Task: estimate the PBEsol result for monoclinic AgZnPd$_{4}$Ca$_{4}$ (space group C2/m).
Answer: E$_{form}$ -0.62 eV/atom

Task: estimate the HSE06 result for tetragonal PtMn$_{2}$Cr (space group P4/mmm) (remark: doubtful).
Answer: calculated band gap 0.00 eV

Task: estimate the r²SCAN result for tetragonal Al$_{2}$ZnSe$_{4}$ (space group P$\bar{4}$2m) (uniaxially strained by -0.75% along [110]).
Answer: lowest q = 0 optical phonon frequency ν$_{opt}$ (minus sign if imaginary) 87.00 cm⁻¹, average high-frequency dielectric constant 5.699 and polarization-averaged long-wavelength refractive index 2.387

Task: estimate the r2SCAN+rVV10 result for trigonal AlGeTe$_{3}$ (space group P$\bar{3}$1m).
Answer: lowest q = 0 optical phonon frequency ν$_{opt}$ (minus sign if imaginary) 61.49 cm⁻¹

Q: What does r2SCAN+D3(BJ)-ATM give for InSb3STe5 (space group Cm)?
A: The atomic volume is 31.5 Å3/atom.

When Ca2SnO4 (Pbam) is measured, the band gap is 5.05 eV.
Task: estimate the GW (G0W0@HSE06) result for Ca2SnO4 (space group Pbam).
Answer: calculated band gap 5.25 eV

Q: What does PBEsol give for trigonal In$_{3}$AsSb$_{2}$ (space group P3m1)?
A: The E$_{form}$ is -0.09 eV/atom.

Task: estimate the N12 result for In2CuAgTe4 (space group #121) (+1% biaxial strain in the (001) plane) (remark: without LO-TO splitting).
Answer: highest Γ-point phonon frequency 168 cm⁻¹

Q: What does r²SCAN give for LiNbO3-type TiZnO$_{3}$ ((0001) biaxial strain, ε$_{∥}$ = +3%, ε$_{⊥}$ = 0)?
A: The average nearest-neighbor distance ⟨d$_{NN}$⟩ is 1.910 Å, the minimum first-shell distance around Ti is 1.870 Å and the longest Ti–neighbour distance in the first coordination sphere is 1.870 Å.

Q: What does SevenNet-0 (machine-learned potential) give for orthorhombic CdZn$_{3}$Cu$_{2}$Ru$_{2}$ (space group Fmmm) (remark: without LO-TO splitting)?
A: The highest Γ-point phonon frequency is 235 cm⁻¹.

Q: What does PBEsol give for orthorhombic GaAl$_{2}$Zn$_{3}$Y$_{3}$La$_{3}$ (space group Imm2)?
A: The calculated band gap is 0.00 eV.

Measurements on unstrained MgSe (zinc blende, F-43m) find a band gap of 4.05 eV (300 K).
Q: What does HSE12 give for NiAs-type MgSe (space group P63/mmc) (+3% biaxial strain in the (0001) plane)?
A: The calculated direct gap E$_{g}$,dir is 3.144 eV.

Task: estimate the OFR2 result for HfRhCo4 (space group F-43m).
Answer: magnetic moment per atom 1.08 μB per atom

Task: estimate the PBEsol result for BaMg2SeS2 (space group Immm).
Answer: calculated band gap 1.66 eV

Q: What does HSE12s give for Zr4RuPd (space group P4/mmm)?
A: The calculated band gap is 0.00 eV.

Q: What does vdW-DF give for NiO2F2 (space group P-1) (-2.4% uniaxial strain along [010])?
A: The elastic strain energy is 1.456 meV/atom and the applied uniaxial stress (σ > 0 for tension) is -1.638 GPa.